Computed values

PbP2O6 [P21/c], neutral H interstitial, 72-atom cell by r²SCAN+rVV10 => calculated widest gap near the Fermi level 4.209 eV, calculated gap between filled and empty levels 0.541 eV
NaH3PNO3 [#173] by HSE06 => calculated widest gap near the Fermi level 7.079 eV, calculated gap between filled and empty levels 7.079 eV
Sc2InGa2N5 [#166], neutral Ga-on-In antisite defect, supercell size: 40 atoms by HSE06 => calculated widest gap near the Fermi level 2.065 eV, calculated gap between filled and empty levels 2.065 eV
NaAuPbSe2 [#2] by mBEEF => calculated widest gap near the Fermi level 1.286 eV, calculated gap between filled and empty levels 1.286 eV